Computed values

## I-4 Zr3Te(110) on P-4m2 Si3Ge(112) [diamond structure (110)]
r²SCAN+rVV10 results
shortest interfacial contact distance: 2.62 Å
interface dipole potential: -1.24 eV

## orthorhombic PdSi(011) contact on orthorhombic Rh2O3(010)
r²SCAN+rVV10 with HSE06 band edges results
remark: this method failed a lab check: a barrier's change between two metals on one substrate
Φ_Bn: 1.01 eV
Φ_Bp: 1.55 eV

## tetragonal CoPt(101) deposited on trigonal SrMg2Bi2(0001)
r²SCAN+rVV10 results
remark: this method failed a lab check: work of separation
W_sep: 1.83 J m-2

## Ag3Sb/a-Al2O3 interface
r2SCAN results
remark: a learned potential made the glass
work function of the separated electrode: 4.292 eV
unrelaxed work of separation: 0.426 J m-2

## Lu contact to GaSb(001)
r2SCAN results
interfacial energy per unit area (γ_int): -1.62 J m-2

## P-for-Si substitution at the TiSi2(311)/Si(111) interface, TiSi2 in the C54 phase, 1.3×10¹⁴ per cm²
HSE06 results
remark: an idealized interface; the same calculation in r2SCAN failed its lab check
n-type SBH: 0.36 eV
barrier height for hole injection from the contact: 0.79 eV

## tetragonal WSi2(110) contact on hexagonal MgTe(10-10)
r²SCAN+rVV10 with HSE06 band edges results
remark: this method failed a lab check: a barrier's change between two metals on one substrate
Φ_Bn: 1.40 eV
Φ_Bp: 1.72 eV

## cubic NdSe(100) deposited on cubic Rb2O(100)
r²SCAN+rVV10 results
shortest interfacial contact distance: 3.48 Å
interface dipole potential: 1.00 eV